Computed values

1. LaRu3B2 (P6/mmm): PBEsol elastic tensor component C33 368.9 GPa, elastic tensor component C44 102.8 GPa, Poisson's ratio from the Hill-averaged bulk and shear moduli 0.303, polycrystalline longitudinal sound velocity 6.178 km s⁻¹, aggregate shear-wave velocity V_S 3.287 km s⁻¹, elastic Debye temperature θ_D 461.5 K
2. La₄BiSb (lanthanum bismuth antimonide) (I4mm): PBE elastic tensor component C33 101.0 GPa, elastic tensor component C44 23.72 GPa, Poisson's ratio from the Hill-averaged bulk and shear moduli 0.263, polycrystalline longitudinal sound velocity 3.435 km s⁻¹, aggregate shear-wave velocity V_S 1.948 km s⁻¹, elastic Debye temperature θ_D 199.7 K
3. MgGeN2 (P3m1): r2SCAN+D3(BJ) elastic tensor component C33 298.5 GPa, elastic tensor component C44 60.22 GPa, Poisson's ratio from the Hill-averaged bulk and shear moduli 0.273, polycrystalline longitudinal sound velocity 7.605 km s⁻¹, aggregate shear-wave velocity V_S 4.252 km s⁻¹, elastic Debye temperature θ_D 619.2 K
4. CN₂Ti₃ (P3̄m1): PBEsol elastic tensor component C33 531.3 GPa, elastic tensor component C44 218.7 GPa, Poisson's ratio from the Hill-averaged bulk and shear moduli 0.213, polycrystalline longitudinal sound velocity 10.23 km s⁻¹, aggregate shear-wave velocity V_S 6.182 km s⁻¹, elastic Debye temperature θ_D 960.6 K
5. ZrTa5C6 (P-3m1): PBEsol elastic tensor component C33 573.7 GPa, elastic tensor component C44 263.5 GPa, Poisson's ratio from the Hill-averaged bulk and shear moduli 0.218
6. MgZnHfSnO6 (R3): PBEsol elastic tensor component C33 258.5 GPa, elastic tensor component C44 83.48 GPa, maximum zone-centre phonon frequency ω_max of the modelled cell 723.3 cm⁻¹, ΔH_mix relative to Zn₂HfSnO₆ (R3) and Mg₂HfSnO₆ (R3) 0.806 meV per atom, Poisson's ratio from the Hill-averaged bulk and shear moduli 0.293, polycrystalline longitudinal sound velocity 6.379 km s⁻¹
7. ScInN2 (P4/mmm): PBEsol elastic tensor component C33 311.8 GPa, elastic tensor component C44 130.3 GPa, Poisson's ratio from the Hill-averaged bulk and shear moduli 0.242, polycrystalline longitudinal sound velocity 7.369 km s⁻¹, aggregate shear-wave velocity V_S 4.297 km s⁻¹, elastic Debye temperature θ_D 622.1 K
8. ordered Ba₀.₅Sr₀.₅F₂ (R3̄m): PBE elastic tensor component C33 93.06 GPa, elastic tensor component C44 28.92 GPa
9. Ge2Sn3Si3 (R3m): PBEsol elastic tensor component C33 128.6 GPa, elastic tensor component C44 34.95 GPa, maximum zone-centre phonon frequency ω_max of the modelled cell 373.6 cm⁻¹
10. C₂SiTi (P6₃mc): PBE elastic tensor component C33 354.2 GPa, elastic tensor component C44 38.69 GPa, Poisson's ratio from the Hill-averaged bulk and shear moduli 0.316, polycrystalline longitudinal sound velocity 8.918 km s⁻¹, aggregate shear-wave velocity V_S 4.631 km s⁻¹, elastic Debye temperature θ_D 677.1 K
11. WMoN2 (P3m1): LDA elastic tensor component C33 672.3 GPa, elastic tensor component C44 43.43 GPa
12. HfZr₂N₃ (hafnium zirconium nitride) (P3̄m1): LDA elastic tensor component C33 463.9 GPa, elastic tensor component C44 214.7 GPa, Poisson's ratio from the Hill-averaged bulk and shear moduli 0.252
13. La₃S₂Te (I4/mmm): r²SCAN elastic tensor component C33 176.9 GPa, elastic tensor component C44 18.94 GPa, maximum zone-centre phonon frequency ω_max of the modelled cell 245.0 cm⁻¹, Poisson's ratio from the Hill-averaged bulk and shear moduli 0.290, polycrystalline longitudinal sound velocity 4.475 km s⁻¹, aggregate shear-wave velocity V_S 2.433 km s⁻¹
14. FN₂RbW (P4/mmm): PBEsol elastic tensor component C33 217.3 GPa, elastic tensor component C44 83.59 GPa, Poisson's ratio from the Hill-averaged bulk and shear moduli 0.233
15. CdO₃S₃Zn₅ (P3m1): r²SCAN elastic tensor component C33 169.2 GPa, elastic tensor component C44 19.74 GPa, maximum zone-centre phonon frequency ω_max of the modelled cell 550.8 cm⁻¹, Poisson's ratio from the Hill-averaged bulk and shear moduli 0.367, polycrystalline longitudinal sound velocity 5.188 km s⁻¹, aggregate shear-wave velocity V_S 2.381 km s⁻¹
16. ordered Na₀.₅Li₀.₅Cl (P4/mmm): PBEsol elastic tensor component C33 63.44 GPa, elastic tensor component C44 15.85 GPa, Poisson's ratio from the Hill-averaged bulk and shear moduli 0.249, polycrystalline longitudinal sound velocity 5.087 km s⁻¹, aggregate shear-wave velocity V_S 2.941 km s⁻¹, elastic Debye temperature θ_D 362.2 K